Formula & System & Method & Remark & Quadrupole coupling C_Q of ¹⁷O [MHz] \\
\hline
amorphous InGaZnO4 & O atom (bonded to 2 In, 1 Ga and 1 Zn; to 1 In, 1 Ga and 1 Zn without the defect; 2.72 Å from the defect) at interstitial H (charge -1; as H on metal; nearest metals Zn at 1.8 Å, In at 1.8 Å, In at 2.6 Å, In at 3.2 Å and Ga at 3.3 Å) & HSE06 on r2SCAN geometries & such values missed their lab check; a learned potential made the glass; usually not the lowest form at this charge; includes a lasting rearrangement of the glass; the sign means little, as η is near 1 & 2.54 \\